Calculated properties

## complex of one oxygen vacancy and 2 hydrogen atoms near the a-HfO2/a-SiO2 interface, 5.5 Å into the a-SiO2 from interface 1
HISS results
remark: one site in one model; the passivant doesn't stay bonded at the defect; its depth differs with its charge; the same calculation in HSE06 missed its lab check
(+4/+2) charge transition level above the VBM of amorphous HfO2: 1.19 eV
(+2/0) charge transition level above the VBM of amorphous HfO2: 3.30 eV